DFT results

Within PET-OMat, by classical dynamics, Ca2NdNbO6 (R3) (element: O, temperature: 1200, vacancies: 2) (remark: the mean slope of a curved Arrhenius plot) is found to have an activation energy of oxygen self-diffusion with 2% vacancies on the oxygen sublattice from molecular dynamics with a universal machine-learning interatomic potential of 0.47 eV.